amorphous oxide with a metal composition of In:Ga:Zn = 2:3:1, O atom (bonded to 1 In and 2 Ga; 3.97 Å from the defect) at interstitial H (charge +1; as a hydroxyl; nearest metals Ga at 2.5 Å, Zn at 2.6 Å, Zn at 2.8 Å, In at 2.9 Å and In at 2.9 Å)
functional: r2SCAN meta-GGA
remark: not checked against measurements; a learned potential made the glass; without the cell's charged background, about 0.2 eV higher per unit of positive charge; with the core hole its sign may differ
initial-state oxygen 1s core-electron binding energy minus its mean value in the film without defects: -0.17 eV
defect-induced initial-state shift in the O 1s binding energy of the same atom: 0.10 eV

Ga2O3 in the amorphous state, O atom (bonded to 3 Ga; 2.82 Å from the defect) at interstitial H (charge +1; as a hydroxyl; nearest metals Ga at 2.4 Å, Ga at 2.5 Å, Ga at 2.8 Å, Ga at 3.0 Å and Ga at 3.1 Å)
functional: r2SCAN meta-GGA
remark: not checked against measurements; a learned potential made the glass; includes a lasting rearrangement of the glass; without the cell's charged background, about 0.2 eV higher per unit of positive charge; with the core hole its sign may differ
initial-state oxygen 1s core-electron binding energy minus its mean value in the film without defects: 0.22 eV
defect-induced initial-state shift in the O 1s binding energy of the same atom: 0.74 eV

amorphous oxide with a metal composition of In:Ga:Zn = 4:1:1, O atom (bonded to 3 In and 1 Zn; 3.36 Å from the defect) at interstitial H (charge +1; as a hydroxyl; nearest metals Zn at 2.5 Å, In at 2.6 Å, In at 2.6 Å, In at 3.3 Å and Zn at 3.4 Å)
functional: r2SCAN meta-GGA
remark: not checked against measurements; a learned potential made the glass; without the cell's charged background, about 0.2 eV higher per unit of positive charge; with the core hole its sign may differ
initial-state oxygen 1s core-electron binding energy minus its mean value in the film without defects: 0.32 eV
defect-induced initial-state shift in the O 1s binding energy of the same atom: 0.04 eV

amorphous oxide with a metal composition of In:Ga:Zn = 3:2:1, O atom (neighbours In at 2.13 Å (which has 5 O), In at 2.16 Å (6 O), In at 2.21 Å (6 O), In at 2.35 Å (5 O)), defect-free, melt-quenched sample 4
functional: r2SCAN meta-GGA
remark: not checked against measurements; a learned potential made the glass
initial-state oxygen 1s core-electron binding energy minus its mean value in the film without defects: -0.06 eV

amorphous oxide with a metal composition of In:Ga:Zn = 1:4:1, O atom (bonded to 1 In, 1 Ga and 1 Zn; 3.39 Å from the defect) at an O vacancy holding one H (charge +1; as H on metal; the missing O was bonded to 3 Ga; nearest metals Ga at 1.8 Å, Ga at 2.0 Å, Ga at 2.5 Å, Ga at 3.4 Å and In at 3.6 Å)
functional: r2SCAN meta-GGA
remark: not checked against measurements; a learned potential made the glass; without the cell's charged background, about 0.2 eV higher per unit of positive charge; with the core hole its sign may differ
initial-state oxygen 1s core-electron binding energy minus its mean value in the film without defects: -0.21 eV
defect-induced initial-state shift in the O 1s binding energy of the same atom: 0.06 eV

amorphous In-Ga-Zn oxide (In:Ga:Zn = 1:3:6), O atom (bonded to 1 In, 1 Ga and 2 Zn; to 1 In, 1 Ga and 1 Zn without the defect; 2.59 Å from the defect) at an O vacancy with one H 4.0 Å away (charge -1; as H on metal; the missing O was bonded to 2 Ga and 2 Zn; the metals nearest to the vacant site are Ga at 1.3 Å, Zn at 1.8 Å, Zn at 2.0 Å, Zn at 3.1 Å and Ga at 3.6 Å)
functional: r2SCAN meta-GGA
remark: not checked against measurements; a learned potential made the glass; metals trap two of the electrons, and in HSE06 such forms are almost never as stable as charge +1; includes a lasting rearrangement of the glass; without the cell's charged background, about 0.2 eV higher per unit of positive charge; with the core hole its sign may differ
initial-state oxygen 1s core-electron binding energy minus its mean value in the film without defects: 0.18 eV
defect-induced initial-state shift in the O 1s binding energy of the same atom: 0.40 eV

amorphous In-Zn oxide (In:Zn = 5:1), O atom (bonded to 2 In and 2 Zn; 2.91 Å from the defect) at an O vacancy holding two H (charge +2; as one H on metal and a hydroxyl; the missing O was bonded to 3 In; nearest metals In at 2.0 Å, In at 2.1 Å, In at 2.3 Å, Zn at 3.4 Å and In at 3.6 Å)
functional: r2SCAN meta-GGA
remark: not checked against measurements; a learned potential made the glass; without the cell's charged background, about 0.2 eV higher per unit of positive charge; with the core hole its sign may differ
initial-state oxygen 1s core-electron binding energy minus its mean value in the film without defects: 0.13 eV
defect-induced initial-state shift in the O 1s binding energy of the same atom: 0.38 eV

amorphous In-Ga-O with In:Ga = 1:5, O atom (bonded to 3 Ga; 3.15 Å from the defect) at an O vacancy with two H 3.9 and 4.1 Å away (charge 0; as two H on metals; the missing O was bonded to 3 Ga; the metals nearest to the vacant site are Ga at 2.1 Å, Ga at 2.1 Å, Ga at 2.8 Å, Ga at 2.9 Å and Ga at 2.9 Å)
functional: r2SCAN meta-GGA
remark: not checked against measurements; a learned potential made the glass; includes a lasting rearrangement of the glass; with the core hole its sign may differ
initial-state oxygen 1s core-electron binding energy minus its mean value in the film without defects: -0.16 eV
defect-induced initial-state shift in the O 1s binding energy of the same atom: -0.27 eV

amorphous Ga-Zn-O with Ga:Zn = 5:1, O atom (bonded to 2 Ga and 1 Zn; 3.70 Å from the defect) at an O vacancy with one H 3.9 Å away (charge -1; as H on metal; the missing O was bonded to 2 Ga and 2 Zn; the metals nearest to the vacant site are Ga at 1.4 Å, Ga at 1.7 Å, Ga at 2.1 Å, Ga at 3.0 Å and Ga at 3.6 Å)
functional: r2SCAN meta-GGA
remark: not checked against measurements; a learned potential made the glass; metals trap two of the electrons; without the cell's charged background, about 0.2 eV higher per unit of positive charge; with the core hole its sign may differ
initial-state oxygen 1s core-electron binding energy minus its mean value in the film without defects: -0.38 eV
defect-induced initial-state shift in the O 1s binding energy of the same atom: 0.09 eV

amorphous InGaZnO4 generated with a cooling rate of 3 K/ps, O atom (bonded to 3 In and 1 Ga; 3.73 Å from the defect) at interstitial H (charge -1; as a hydroxyl; nearest metals Ga at 2.4 Å, Zn at 2.4 Å, In at 2.5 Å, In at 2.8 Å and Ga at 3.3 Å)
functional: r2SCAN meta-GGA
remark: not checked against measurements; a learned potential made the glass; it may ionize in a larger cell; metals trap two of the electrons, and in HSE06 such forms are almost never as stable as charge +1; includes a lasting rearrangement of the glass; without the cell's charged background, about 0.2 eV higher per unit of positive charge; with the core hole its sign may differ
initial-state oxygen 1s core-electron binding energy minus its mean value in the film without defects: -0.23 eV
defect-induced initial-state shift in the O 1s binding energy of the same atom: -0.27 eV

amorphous In-Ga oxide (In:Ga = 2:1), O atom (bonded to 2 In and 1 Ga; 3.70 Å from the defect) at an O vacancy holding one H (charge -1; as H on metal; the missing O was bonded to 4 In; nearest metals In at 2.1 Å, In at 2.2 Å, In at 2.3 Å, In at 2.4 Å and Ga at 2.7 Å)
functional: r2SCAN meta-GGA
remark: not checked against measurements; a learned potential made the glass; it may ionize in a larger cell; metals trap two of the electrons, and in HSE06 such forms are almost never as stable as charge +1; without the cell's charged background, about 0.2 eV higher per unit of positive charge; with the core hole its sign may differ
initial-state oxygen 1s core-electron binding energy minus its mean value in the film without defects: 0.15 eV
defect-induced initial-state shift in the O 1s binding energy of the same atom: 0.17 eV

amorphous Ga-Zn-O with Ga:Zn = 1:1, O atom (bonded to 2 Ga and 1 Zn; 3.75 Å from the defect) at interstitial H (charge -1; as H on metal; nearest metals Zn at 1.6 Å, Zn at 1.8 Å, Ga at 2.8 Å, Zn at 2.9 Å and Zn at 2.9 Å)
functional: r2SCAN meta-GGA
remark: not checked against measurements; a learned potential made the glass; usually not the lowest form at this charge; without the cell's charged background, about 0.2 eV higher per unit of positive charge; with the core hole its sign may differ
initial-state oxygen 1s core-electron binding energy minus its mean value in the film without defects: -0.28 eV
defect-induced initial-state shift in the O 1s binding energy of the same atom: -0.15 eV

amorphous Ga-Zn-O with Ga:Zn = 1:2, O atom (bonded to 4 Zn; 3.03 Å from the defect) at interstitial H (charge -1; as H on metal; nearest metals Zn at 1.7 Å, Ga at 1.7 Å, Zn at 2.7 Å, Zn at 3.0 Å and Zn at 3.1 Å)
functional: r2SCAN meta-GGA
remark: not checked against measurements; a learned potential made the glass; usually not the lowest form at this charge; without the cell's charged background, about 0.2 eV higher per unit of positive charge; with the core hole its sign may differ
initial-state oxygen 1s core-electron binding energy minus its mean value in the film without defects: -0.42 eV
defect-induced initial-state shift in the O 1s binding energy of the same atom: 0.38 eV

In2O3 in the amorphous state, O atom (bonded to 4 In; 3.45 Å from the defect) at an O vacancy (charge 0; the missing O was bonded to 4 In; nearest metals In at 1.7 Å, In at 2.0 Å, In at 2.3 Å, In at 2.7 Å and In at 3.4 Å)
functional: r2SCAN meta-GGA
remark: not checked against measurements; a learned potential made the glass; with the core hole its sign may differ
initial-state oxygen 1s core-electron binding energy minus its mean value in the film without defects: -0.06 eV
defect-induced initial-state shift in the O 1s binding energy of the same atom: -0.07 eV

amorphous In-Zn oxide (In:Zn = 1:3), O atom (bonded to 2 In and 2 Zn; 2.82 Å from the defect) at an O vacancy with one H 3.4 Å away (charge -1; as H on metal; the missing O was bonded to 3 In and 1 Zn; the metals nearest to the vacant site are In at 1.7 Å, Zn at 2.0 Å, Zn at 2.2 Å, Zn at 2.7 Å and Zn at 3.0 Å)
functional: r2SCAN meta-GGA
remark: not checked against measurements; a learned potential made the glass; it may ionize in a larger cell; metals trap two of the electrons, and in HSE06 such forms are almost never as stable as charge +1; without the cell's charged background, about 0.2 eV higher per unit of positive charge; with the core hole its sign may differ
initial-state oxygen 1s core-electron binding energy minus its mean value in the film without defects: 0.33 eV
defect-induced initial-state shift in the O 1s binding energy of the same atom: 0.18 eV

amorphous In-Zn-O with In:Zn = 1:2, O atom (bonded to 1 In and 3 Zn; 3.10 Å from the defect) at an O vacancy holding two H (charge +2; as one H on metal and a hydroxyl; the missing O was bonded to 2 In and 1 Zn; nearest metals Zn at 1.9 Å, In at 2.0 Å, In at 2.0 Å, In at 3.2 Å and Zn at 3.9 Å)
functional: r2SCAN meta-GGA
remark: not checked against measurements; a learned potential made the glass; without the cell's charged background, about 0.2 eV higher per unit of positive charge; with the core hole its sign may differ
initial-state oxygen 1s core-electron binding energy minus its mean value in the film without defects: 0.39 eV
defect-induced initial-state shift in the O 1s binding energy of the same atom: 0.11 eV

amorphous oxide with a metal composition of In:Ga:Zn = 1:2:1, O atom (bonded to 2 In and 1 Ga; 2.93 Å from the defect) at interstitial H (charge -1; as H on metal; nearest metals Ga at 1.5 Å, Ga at 2.6 Å, Ga at 2.8 Å, Ga at 3.4 Å and Zn at 3.4 Å)
functional: r2SCAN meta-GGA
remark: not checked against measurements; a learned potential made the glass; usually not the lowest form at this charge; includes a lasting rearrangement of the glass; without the cell's charged background, about 0.2 eV higher per unit of positive charge; with the core hole its sign may differ
initial-state oxygen 1s core-electron binding energy minus its mean value in the film without defects: -0.32 eV
defect-induced initial-state shift in the O 1s binding energy of the same atom: -0.10 eV

amorphous Ga-Zn-O with Ga:Zn = 2:1, O atom (bonded to 2 Ga and 1 Zn; 2.95 Å from the defect) at an O vacancy (charge +2; the missing O was bonded to 3 Ga; nearest metals Ga at 2.5 Å, Ga at 3.3 Å, Zn at 3.3 Å, Zn at 3.4 Å and Ga at 3.5 Å)
functional: r2SCAN meta-GGA
remark: not checked against measurements; a learned potential made the glass; includes a lasting rearrangement of the glass; without the cell's charged background, about 0.2 eV higher per unit of positive charge; with the core hole its sign may differ
initial-state oxygen 1s core-electron binding energy minus its mean value in the film without defects: -0.02 eV
defect-induced initial-state shift in the O 1s binding energy of the same atom: -0.08 eV

amorphous In-Ga oxide (In:Ga = 1:1), O atom (bonded to 1 In and 2 Ga; 3.26 Å from the defect) at an O vacancy (charge +2; the missing O was bonded to 1 In and 2 Ga; nearest metals In at 2.4 Å, Ga at 2.9 Å, In at 3.3 Å, Ga at 3.4 Å and Ga at 3.5 Å)
functional: r2SCAN meta-GGA
remark: not checked against measurements; a learned potential made the glass; includes a lasting rearrangement of the glass; without the cell's charged background, about 0.2 eV higher per unit of positive charge; with the core hole its sign may differ
initial-state oxygen 1s core-electron binding energy minus its mean value in the film without defects: -0.16 eV
defect-induced initial-state shift in the O 1s binding energy of the same atom: -0.18 eV

amorphous oxide with a metal composition of In:Ga:Zn = 1:1:2, O atom (bonded to 1 In, 1 Ga and 2 Zn; 2.91 Å from the defect) at an O vacancy holding one H (charge -1; as H on metal; the missing O was bonded to 1 In, 1 Ga and 2 Zn; nearest metals In at 1.7 Å, Zn at 2.1 Å, Zn at 2.2 Å, Ga at 2.6 Å and Ga at 3.5 Å)
functional: r2SCAN meta-GGA
remark: not checked against measurements; a learned potential made the glass; metals trap two of the electrons, and in HSE06 such forms are almost never as stable as charge +1; without the cell's charged background, about 0.2 eV higher per unit of positive charge; with the core hole its sign may differ
initial-state oxygen 1s core-electron binding energy minus its mean value in the film without defects: -0.26 eV
defect-induced initial-state shift in the O 1s binding energy of the same atom: -0.39 eV

amorphous In-Ga-Zn oxide (In:Ga:Zn = 1:3:2), O atom (bonded to 1 In and 3 Ga; to 1 In and 2 Ga without the defect; 3.40 Å from the defect) at an O vacancy (charge 0; the missing O was bonded to 3 Ga; nearest metals Ga at 1.6 Å, Ga at 2.5 Å, Zn at 2.6 Å, Ga at 2.6 Å and Ga at 3.3 Å)
functional: r2SCAN meta-GGA
remark: not checked against measurements; a learned potential made the glass; with the core hole its sign may differ
initial-state oxygen 1s core-electron binding energy minus its mean value in the film without defects: 0.18 eV
defect-induced initial-state shift in the O 1s binding energy of the same atom: -0.31 eV

amorphous oxide with a metal composition of In:Ga:Zn = 3:1:2, O atom (bonded to 2 In and 2 Zn; 3.16 Å from the defect) at interstitial H (charge +1; as a hydroxyl; nearest metals Zn at 2.5 Å, In at 2.5 Å, In at 2.8 Å, In at 2.9 Å and Ga at 2.9 Å)
functional: r2SCAN meta-GGA
remark: not checked against measurements; a learned potential made the glass; without the cell's charged background, about 0.2 eV higher per unit of positive charge; with the core hole its sign may differ
initial-state oxygen 1s core-electron binding energy minus its mean value in the film without defects: 0.13 eV
defect-induced initial-state shift in the O 1s binding energy of the same atom: -0.01 eV

amorphous Ga-Zn-O with Ga:Zn = 1:5, O atom (bonded to 4 Zn; 2.59 Å from the defect) at an O vacancy (charge 0; the missing O was bonded to 4 Zn; nearest metals Zn at 1.3 Å, Zn at 1.7 Å, Zn at 1.8 Å, Zn at 2.9 Å and Zn at 3.5 Å)
functional: r2SCAN meta-GGA
remark: not checked against measurements; a learned potential made the glass; with the core hole its sign may differ
initial-state oxygen 1s core-electron binding energy minus its mean value in the film without defects: -0.19 eV
defect-induced initial-state shift in the O 1s binding energy of the same atom: -0.32 eV

amorphous oxide with a metal composition of In:Ga:Zn = 3:1:1, O atom (bonded to 3 In; 3.08 Å from the defect) at an O vacancy (charge 0; the missing O was bonded to 1 In and 2 Ga; nearest metals In at 1.4 Å, Ga at 1.8 Å, Ga at 2.3 Å, In at 3.5 Å and In at 3.5 Å)
functional: r2SCAN meta-GGA
remark: not checked against measurements; a learned potential made the glass; it may ionize in a larger cell; with the core hole its sign may differ
initial-state oxygen 1s core-electron binding energy minus its mean value in the film without defects: -0.58 eV
defect-induced initial-state shift in the O 1s binding energy of the same atom: 0.09 eV